Simulation summary

Al2GeS2 (P-3m1), (0001) surface; r²SCAN+D4; surface energy σ 0.1 J m-2
CoNi3Si8 (Pm-3m), (111) surface; r²SCAN (remark: on (111), next to Si); energy of dissociatively adsorbed H2O with adjacent fragments, using the r²SCAN functional -0.77 eV
Cs4Cd6S9 (P1); r²SCANh; calculated minimum direct band gap 2.86 eV; crystal density 4.37 g/cm³; energy above the convex hull of competing phases 33 meV atom⁻¹
La2AsN (R-3m); r²SCAN+rVV10; crystal density 6.51 g/cm³; energy above the convex hull of competing phases 164 meV atom⁻¹; atomisation energy per atom 5.63 eV per atom; D(E_F) 0.07 per eV per atom
Ba2Pb6La4V5S22 (P-1); r²SCAN+rVV10; calculated VBM–CBM gap 0.4 eV
(001) Hf3Zr3Os4Hg3 surface (I4mm), slab: large; r²SCAN; E_ads(H) from r2SCAN 0.46 eV
WNi12Sn2Te2 (I4mm); PBEsol; average volume per atom 13 Å³ per atom
(010) Zn3Al6SiP4Se8 surface (P2); r²SCAN (remark: may be polar); surface energy σ 0.8 J m-2
Ca2ScRhO6 (P21/c); r²SCAN; largest local moment 0.91 Bohr magnetons; volume magnetization μ_0M 0.20 T; abs(P(E_F)) 100 %; E(lowest non-FM order) − E(FM) 34 meV per magnetic atom
Ba3SrGa2Sb2O12 (R3m); r²SCAN; enthalpy of formation -2.4 eV per atom
TaS2Cl2 (C2/m); HSE06; calculated VBM–CBM gap 2.3 eV
(010) Th2U2Hf5P10 surface (P-1); r²SCAN; vacuum work function 4.0 eV
CaCdHf2O6 (R-3); r²SCAN; magnetic moment per atom 0.0 μB/atom
CsBaBiTeO6 (F-43m); r²SCAN; hydrogenic donor binding energy 3.02 meV; hydrogenic donor radius 56.0 angstrom; effective static dielectric constant seen by a point charge 43.2
LiCa3FeO6 (R-3c); r²SCAN; enthalpy of formation -2.6 eV per atom
Mg4InGa7Te16 (P1); HSE06; calculated VBM–CBM gap 1.3 eV
Rb3YIrO6 (R-3c); HSE06; calculated VBM–CBM gap 2.2 eV
La4Os (I41/amd); LDA; crystal density 7.83 g/cm³; energy above the convex hull of competing phases 16 meV atom⁻¹; D(E_F) 1.22 per eV per atom
(11-26) InSCl surface (R3m); r²SCAN+rVV10; surface energy σ 0.4 J m-2
K3BeF5 (I4/mcm); PBEsol; enthalpy of formation -3.0 eV per atom
orthorhombic Ag2CdGeSe4; r²SCAN+rVV10; magnetic moment per atom 0.0 μB/atom
Ba14PbBi6In6UO42 (R-3); r²SCANh; calculated VBM–CBM gap 0.7 eV
CrTi5N6 (C2/m); r²SCAN; crystal density 5.53 g/cm³; energy above the convex hull of competing phases 26 meV atom⁻¹; atomisation energy per atom 6.37 eV per atom; D(E_F) 0.32 per eV per atom
LiMg2Al2PTe4 (P21); r²SCAN; shear modulus 18 GPa; Young's modulus E 48 GPa
Cs2ZnTiTe4 (Fddd); r²SCAN; magnetic moment per atom 0.0 μB/atom
(001) TlTa2S4 surface (P21/m), alt. termination; r²SCAN (remark: perhaps lowered by a distortion); surface energy σ 0.3 J m-2
LiSc3Pd2 (Fd-3m); r²SCAN; crystal density 5.37 g/cm³; energy above the convex hull of competing phases 50 meV atom⁻¹; atomisation energy per atom 4.22 eV per atom; D(E_F) 0.68 per eV per atom
CsTlGa2S4 (C2/c); r²SCAN; crystal density 4.53 g/cm³; energy above the convex hull of competing phases -3 meV atom⁻¹; atomisation energy per atom 3.56 eV per atom
Hf4AsN4Te (P-6m2); r²SCAN; average volume per atom 16 Å³ per atom
BeMoO4 (I-4); r²SCAN; r2SCAN electronic dielectric constant 2.52
RbPa3O8 (R-3m); r²SCAN+rVV10; enthalpy of formation -3.6 eV per atom
Mg2Ir5BeB2 (P4/mbm); r²SCAN; magnetic moment per atom 0.0 μB/atom